First-principles data

r²SCAN predicts that orthorhombic KMoO$_6$Sb [Ima2, No. 46] has a minimum Mo–O interatomic distance of 1.71 Å, a minimum Sb–O interatomic distance of 1.96 Å and a minimum K–O interatomic distance of 2.75 Å.
HSE gives trigonal potassium plutonium molybdenum oxide KPuMo$_2$O$_8$ [P-3m1, No. 164] a theoretical band gap E$_g$ of 2.6 eV.
r²SCAN predicts that hexagonal intermetallic Mg$_3$IrIn$_3$ [P6$_3$/mmc, No. 194] has a resistivity × MFP, worst axis of 19.2 ×10⁻¹⁶ Ω m².
r²SCAN predicts that orthorhombic intermetallic TiNb$_2$Rh$_3$ [Cmmm, No. 65] has an average QTAIM charge of Ti of 1.44 e, an average QTAIM charge of Nb of 1.06 e and an average QTAIM charge of Rh of -1.19 e.
r²SCAN predicts that BiMgF5 [C2/c] has a size of the Mg NMR quadrupolar coupling C$_Q$ of 5.86 MHz and a maximum magnesium nuclear quadrupole resonance (NQR) frequency of 1.56 MHz.
HSE gives rhombohedral B$_3$Ba$_3$CrO$_9$ [R-3, No. 148] a magnitude of the largest Cr magnetic moment within atomic spheres of 2.54 μB.
r²SCAN gives spinel CuRh$_2$S$_4$ [Fd-3m, No. 227] a maximum sulfur nuclear quadrupole resonance (NQR) frequency of 0.543 MHz.
r²SCAN gives cubic intermetallic HfNiRhAl [F-43m, No. 216] an average QTAIM charge of Hf of 1.65 e, an average QTAIM charge of Ni of -0.94 e, an average QTAIM charge of Rh of -2.17 e and an average QTAIM charge of Al of 1.46 e.
r²SCAN+rVV10 predicts that monoclinic rubidium lanthanum chloride RbLa$_2$Cl$_6$ [C2/c, No. 15] has a 4p orbital population per Rb atom (occupied states) of 6.0, an occupied Rb 4p band center relative to the Fermi level of -13.28 eV, a 5d orbital population per La atom (occupied states) of 1.5, an occupied La 5d band center relative to the Fermi level of -5.12 eV, a 4f orbital population per La atom (occupied states) of 0.2 and an occupied La 4f band center relative to the Fermi level of -3.86 eV.
r²SCAN gives Sc2HfS4 [Cmmm] a size of the Hf NMR quadrupolar coupling C$_Q$ of 289 MHz and a maximum hafnium nuclear quadrupole resonance (NQR) frequency of 61.3 MHz.
r²SCAN predicts that BaYIn [P4/nmm] (remark: metallic, and in good metals electrons carry most of the heat) has a K/G of 1.90, a longitudinal elastic wave velocity (v$_l$) of 3.21 km/s, a shear-wave speed c$_s$ of 1.79 km/s, a Debye sound velocity v$_D$ of 1.99 km/s, a Debye temperature of 175 K and a κ$_{ph}$,min of 0.33 W m-1 K-1.
r²SCAN predicts that tetragonal intermetallic TiNbMoRh [P4mm, No. 99] has an abs. cross section per particle volume (small sphere in water, 400–700 nm) of 10 μm²/μm³ and an abs. cross section per particle volume (small sphere in water, 700–1350 nm) of 2.7 μm²/μm³.
r²SCAN gives La3Al4Sn2 [C2/m] a bulk modulus of 66 GPa.
r²SCAN gives MnNi3Al4 [P4/mmm] a cell volume per atom of 12 Å³/atom.
r²SCAN gives tetragonal lanthanum iridium aluminum boride La$_2$Ir$_5$AlB$_2$ [P4/mbm, No. 127] a Fermi-level DOS including spin-orbit effects of 0.27 per eV per atom and an atomisation energy per atom including spin-orbit effects of 6.17 eV atom⁻¹.
r²SCAN predicts that orthorhombic intermetallic Sc$_3$Mg$_2$Zr$_3$ [Immm, No. 71] has a Fermi-level DOS projected onto Sc 3d orbitals (per eV per Sc atom) of 0.47 and a Fermi-level DOS projected onto Zr 4d orbitals (per eV per Zr atom) of 0.73.
r²SCAN+U+rVV10 shifted to the HSE06 gap gives monoclinic rubidium strontium titanium bromide RbSrTiBr$_6$ [Cc, No. 9] a refractive index in the long-wavelength limit of 1.88, a high-frequency dielectric constant of 3.53, a refractive index at a wavelength of 589 nm of 1.94, a birefringence in the long-wavelength limit of 0.036, a Δn at 589 nm of 0.044 and an absorption threshold for vertical transitions at α = 1 μm⁻¹ of 2.73 eV.
r²SCAN+rVV10 gives rhombohedral cesium silver magnesium bromide Cs$_2$Ag$_2$MgBr$_6$ [R-3m, No. 166] a m$_n$* parallel to the (001) plane of 0.24 mₑ and an electron effective mass along c of 0.46 mₑ.
r²SCAN gives orthorhombic intermetallic Ca$_3$Hg [Pnma, No. 62] a slope of ln(magnetic moment) vs. ln(volume) of -0.56 and a bulk modulus of elasticity of 24.3 GPa.
r²SCAN gives orthorhombic intermetallic TaV$_3$Mo$_8$ [Cmmm, No. 65] an average QTAIM charge of Ta of 0.60 e, an average QTAIM charge of V of 0.55 e and an average QTAIM charge of Mo of -0.28 e.
r²SCAN+rVV10 predicts that orthorhombic barium yttrium telluride BaY$_2$Te$_4$ [Pnma, No. 62] has a conduction-band effective mass of 0.46 mₑ.
r²SCAN gives tetragonal bismuth uranium nitride BiU$_3$N$_4$ [P4/mmm, No. 123] a perceptual lightness L* of 71, a CIELAB a* (+ red, − green) of 0.00, a b* coordinate in CIELAB colour space of 1 and a C* of 1.
r²SCAN predicts that tetragonal intermetallic LaCu$_2$Al$_9$ [I4$_1$/amd, No. 141] has a width of the hyperbolic region of 0.00 eV and an absorptive part ε$_2$ of the interband dielectric function averaged from 800 to 2500 nm of 98.
r²SCAN gives triclinic intermetallic Nb$_4$Rh$_5$Ir [P-1, No. 2] a Fermi-level DOS including spin-orbit effects of 0.71 per eV per atom and an atomisation energy per atom including spin-orbit effects of 6.32 eV atom⁻¹.